DFT results

Q: What does RPBE + harmonic transition-state theory on rescaled rev-vdW-DF2 geometries and vibrations give for O diffusion toward the bulk at the Ru(10-10) surface (weakest-bound of 7 O adatoms per supercell (10.1 atoms/nm²), from its preferred subsurface site in the top 2.15 Å to its preferred site 2.15 to 4.3 Å below the surface, others still adsorbed) (remark: not checked against measurements; the saddle leads to a state with another adatom moved)?
A: The log₁₀ rate constant (s⁻¹) at 200 °C is -7.7, the log₁₀ rate constant (s⁻¹) at 300 °C is -4.0 and the log₁₀ rate constant (s⁻¹) at 400 °C is -1.5.

Q: What does DFT-LDA give for polar orthorhombic (Pca21) Hf0.25Zr0.75O2 with Sc on 6.25% of the cation sites and compensating vacancies on 1.56% of the O sites (stress-free, one quasi-random Zr23Hf7Sc2O63 cell, uniform polarization reversal through the tetragonal structure) (remark: not checked against measurements)?
A: The ferroelectric switching barrier is 30.1 meV per formula unit, the reaction energy of polarization switching, E_final − E_initial, without dopant rearrangement is 3.7 meV per formula unit and the ferroelectric polarization Ps along c, half of the total reversal 2P_s is 52.2 μC/cm2.